Calculated properties

Calculations on a Ga atom (bonded to 4 O at 1.82 to 1.86 Å) in amorphous Ga2O3 (defect-free, quenched sample 4) with LAK on r2SCAN geometries (remark: such values missed their lab check; a learned potential made the glass) yield a ⁷¹Ga QCC (C_Q) of -6.5 MHz. Calculations on a Ga atom (bonded to 4 O at 1.84 to 1.93 Å) in amorphous In-Ga-O with In:Ga = 3:1 (defect-free quenched configuration #3) with r2SCAN (remark: such values missed their lab check; a learned potential made the glass) yield a ⁷¹Ga QCC (C_Q) of -21.2 MHz and a quadrupolar asymmetry parameter ηQ of 0.29. With HSE06 on r2SCAN geometries, we obtain for a Ga atom (bonded to 4 O at 1.81 to 1.90 Å) (the higher in coupling of 2 such) in InGaZnO4 (amorphous, low density, 4.75 g/cm³) (defect-free quenched configuration #8) (remark: such values missed their lab check; a learned potential made the glass) a ⁷¹Ga QCC (C_Q) of 27.1 MHz. Calculations on a Ga atom (bonded to 4 O; to 5 O without the defect; 2.30 Å from the defect) at an O vacancy (charge 0; the missing O was bonded to 3 Ga; nearest metals Ga at 1.6 Å, Ga at 1.6 Å, Ga at 2.3 Å, Ga at 3.3 Å and Ga at 3.7 Å) in amorphous Ga-Zn-O with Ga:Zn = 5:1 with r2SCAN (remark: such values missed their lab check; a learned potential made the glass) yield a ⁷¹Ga QCC (C_Q) of 25.0 MHz and a quadrupolar asymmetry parameter ηQ of 0.77. With r2SCAN, we obtain for a Ga atom (bonded to 4 O at 1.82 to 1.90 Å) (the 3rd highest in coupling of 3 such) in amorphous indium gallium zinc oxide with an atomic ratio of In:Ga:Zn = 1:4:1 (defect-free quenched configuration #1) (remark: such values missed their lab check; a learned potential made the glass) a ⁷¹Ga QCC (C_Q) of -17.3 MHz and a quadrupolar asymmetry parameter ηQ of 0.63. With LAK on r2SCAN geometries, we obtain for a Ga atom (bonded to 4 O; 3.07 Å from the defect) at an O vacancy holding one H (charge +1; as H on metal; the missing O was bonded to 2 Ga and 2 Zn; nearest metals Zn at 1.6 Å, Zn at 1.9 Å, Ga at 3.1 Å, Zn at 3.1 Å and Ga at 3.2 Å) in amorphous Ga-Zn-O with Ga:Zn = 1:1 (remark: such values missed their lab check; a learned potential made the glass; includes a lasting rearrangement of the glass) a ⁷¹Ga QCC (C_Q) of -25.0 MHz. Calculations on a Ga atom (bonded to 5 O; 2.67 Å from the defect) at an O vacancy holding two H (charge 0; as two H on metals; the missing O was bonded to 1 In and 3 Ga; nearest metals Ga at 2.1 Å, Ga at 2.1 Å, In at 2.3 Å, Ga at 2.8 Å and In at 3.5 Å) in amorphous In-Ga oxide (In:Ga = 1:5) with LAK on r2SCAN geometries (remark: such values missed their lab check; a learned potential made the glass) yield a ⁷¹Ga QCC (C_Q) of -22.1 MHz. With LAK on r2SCAN geometries, we obtain for a Ga atom (neighbours O at 1.83, 1.87 and 1.91 Å; H at 1.53 Å; nearest metal Ga at 3.13 Å; 1.53 Å from the defect) at an O vacancy holding one H (charge -1; as H on metal; the missing O was bonded to 1 In, 2 Ga and 1 Zn; nearest metals Ga at 1.6 Å, In at 1.8 Å, Ga at 2.1 Å, Zn at 2.6 Å and Zn at 3.6 Å) in amorphous In-Ga-Zn oxide (In:Ga:Zn = 1:2:1) (remark: such values missed their lab check; a learned potential made the glass; metals trap two of the electrons, and in HSE06 such forms are almost never as stable as charge +1) a ⁷¹Ga QCC (C_Q) of -28.8 MHz and a quadrupolar asymmetry parameter ηQ of 0.20. With LAK on r2SCAN geometries, we obtain for a Ga atom (bonded to 4 O; 3.65 Å from the defect) at interstitial H (charge -1; as a hydroxyl; nearest metals Ga at 2.4 Å, Zn at 2.5 Å, Zn at 2.5 Å, Zn at 2.7 Å and Ga at 2.7 Å) in amorphous indium gallium zinc oxide with an atomic ratio of In:Ga:Zn = 1:3:2 (remark: such values missed their lab check; a learned potential made the glass; metals trap two of the electrons, and in HSE06 such forms are almost never as stable as charge +1; includes a lasting rearrangement of the glass) a ⁷¹Ga QCC (C_Q) of 12.9 MHz. Calculations on a Ga atom (with a share of the trapped electrons; neighbours O at 1.89, 1.90 and 1.92 Å; nearest metal Ga at 2.50 Å; 1.72 Å from the defect) at an O vacancy (charge 0; the missing O was bonded to 3 Ga; nearest metals Ga at 1.5 Å, Ga at 1.7 Å, Ga at 2.5 Å, In at 3.0 Å and Ga at 3.3 Å) in amorphous In-Ga-O with In:Ga = 1:1 with r2SCAN (remark: such values missed their lab check; a learned potential made the glass) yield a ⁷¹Ga QCC (C_Q) of 14.6 MHz and a quadrupolar asymmetry parameter ηQ of 0.79. With r2SCAN, we obtain for a Ga atom (bonded to 5 O and 1 H; to 5 O without the defect; 1.76 Å from the defect) at interstitial H (charge -1; as H on metal; nearest metals Ga at 1.7 Å, Ga at 1.8 Å, Ga at 3.2 Å, Ga at 3.3 Å and Ga at 3.6 Å) in amorphous Ga-Zn-O with Ga:Zn = 2:1 (remark: such values missed their lab check; a learned potential made the glass; usually not the lowest form at this charge; includes a lasting rearrangement of the glass) a ⁷¹Ga QCC (C_Q) of 10.9 MHz and a quadrupolar asymmetry parameter ηQ of 0.76. With LAK on r2SCAN geometries, we obtain for a Ga atom (bonded to 5 O; 2.65 Å from the defect) at interstitial H (charge +1; as a hydroxyl; nearest metals Ga at 2.2 Å, Ga at 2.5 Å, Ga at 2.7 Å, In at 2.8 Å and Ga at 3.3 Å) in amorphous In-Ga-Zn oxide (In:Ga:Zn = 2:2:1) (remark: such values missed their lab check; a learned potential made the glass) a ⁷¹Ga QCC (C_Q) of -8.7 MHz.